First-principles data

## ordered RuGe<sub>0.5</sub>Si<sub>0.5</sub> in P4/mmm, no. 123
PET-OMat-S (machine-learned potential) results
remark: without LO-TO splitting
highest Γ-point phonon frequency: 399 cm⁻¹

## AsBaFe<sub>2</sub>P in I4mm, no. 107
SevenNet-0 (machine-learned potential) results
remark: without LO-TO splitting
highest Γ-point phonon frequency: 342 cm⁻¹

## N<sub>2</sub>OTi<sub>2</sub> in Cc, no. 9
MACE-MPA-0 (machine-learned potential) results
remark: without LO-TO splitting
highest Γ-point phonon frequency: 743 cm⁻¹

## LaSi2TaO8 in I-4m2
GGA-PBE results
remark: without LO-TO splitting
highest Γ-point phonon frequency: 1008 cm⁻¹